DFT results

crystal; space group; method; enthalpy of formation [eV atom⁻¹]
ordered Rb₀.₅K₀.₅O₃; C2/m, no. 12; DFT (r2SCAN); -0.60
InAl₃N₂As₂; Cm, no. 8; r²SCAN+D3(BJ); -0.47